Crystal	Case	Functional	Remark	Result
a-SiO2 surface at a coverage of 4.1 OH/nm²	band of the torsion of OH bonded to Si (one mode per cell) at the reacting site before the step O-H* + O-Hf(NEtMe)3* → (O)2Hf(NEtMe)2* + HNEtMe (earlier: Hf(NEtMe)4 binds at O-H and loses NEtMe as HNEtMe), 1.5 nm² cell	r²SCAN+rVV10	not checked against measurements; one small patch, and a learned potential made the glass	infrared intensity (per cell, field normal to the surface) 1.2 km/mol
otherwise H-terminated Si(110)	band of the Si-H stretch of SiH3 bonded to Si (one mode per cell) at the reacting site after the step SiH3Cl(g) → SiH3* + Cl* (at two bonded surface atoms (bare Si and bare Si)), 1.3 nm² cell	r²SCAN+rVV10	not checked against measurements; this method's intensities are noisy on Si and Ge, and weak ones by twofold or more; the product may have lower forms	infrared intensity (per cell, field normal to the surface) 0.0 km/mol
pristine Ru(0001) slab	band of the Ru-O stretch of O bonded to Mo and Ru (one mode per cell) at the reacting site after the step MoOCl4 → MoOCl3* + Cl*, 1.0 nm² cell	r²SCAN+rVV10	not checked against measurements; the product may have lower forms	infrared intensity (per cell, field normal to the surface) 1.7 km/mol
hydroxylated α-Al2O3(0001), with 15.3 bridging OH per nm²	band of the Hf-O stretch of O bonded to two Al and Hf (mixed with the skeletal bend at Al bonded to six O; Al-O stretch of O bonded to two Al and Hf; one mode per cell) at the reacting site before the step O-HfCl3* + H2O → O-HfCl2(OH)* + HCl (earlier: HfCl4 binds at O-H and loses Cl as HCl), 1.4 nm² cell	DFT (PBEsol)	not checked against measurements; rough, from few k-points	infrared intensity (per cell, summed over both in-plane directions) 250 km/mol
AlN(10-10) with all Al on-top sites singly occupied by NH2 and all N on-top sites by H	band of the Al-N stretch of NH2 bonded to Al (mixed with the motion of the slab's own bonds; one mode per cell) at the reacting site after the step N-H* + Hf(NMe2)4 → N-Hf(NMe2)3* + HNMe2, 0.9 nm² cell	rev-vdW-DF2	not checked against measurements; the product may have lower forms	infrared intensity (per cell, field normal to the surface) 13 km/mol
Ge(100)-(2×1) with the dangling bond of each dimer atom saturated by H	band of the scissor of CH2 bonded to C and N (mixed with the antisymmetric deformation of CH3 bonded to C; 3 modes per cell) at the reacting site after the step Ge-H* + Hf(NEtMe)4 → Ge-Hf(NEtMe)3* + HNEtMe, 1.3 nm² cell	DFT (PBEsol)	not checked against measurements; the product may have lower forms; rough, from few k-points	infrared intensity (per cell, summed over both in-plane directions) 75 km/mol
hydroxylated (-111) face of monoclinic-phase ZrO2 with bridge-bonded OH at an areal density of 4.5 nm⁻²	band of the bend of OH bonded to two Zr (the lower in wavenumber of 2 such; 3 modes per cell), 1.3 nm² cell	rev-vdW-DF2	not checked against measurements	infrared intensity (per cell, field normal to the surface) 100 km/mol
β-Si3N4(0001) with 6.0 NH2 and 6.0 NH per nm²	band of the scissor of NH2 bonded to Si (7 modes per cell) at the reacting site before the step N-H* + MoCl5 → N-MoCl4* + HCl, 1.5 nm² cell	r²SCAN+rVV10	not checked against measurements	infrared intensity (per cell, field normal to the surface) 210 km/mol
hydroxylated monoclinic HfO2(-111) with terminal and bridging OH densities of 2.3 and 2.3 nm⁻² respectively	band of the bend of OH bonded to Hf and Zn (the higher in wavenumber of 2 such; one mode per cell) at the reacting site after the step O-H* + ZnEt2 → O-ZnEt* + C2H6, 1.3 nm² cell	r²SCAN+rVV10	not checked against measurements; the product may have lower forms	infrared intensity (per cell, field normal to the surface) 39 km/mol
H/4H-SiC(000-1) with bilayer steps	band of the Si-H stretch of SiH bonded to three C (one mode per cell) at the reacting site before the step SiH2(g) + H* → SiH3* (at a surface Si atom at a step's edge; with very narrow terraces), 2.6 nm² cell	DFT (PBEsol)	not checked against measurements	infrared intensity (per cell, field normal to the surface) 5.3 km/mol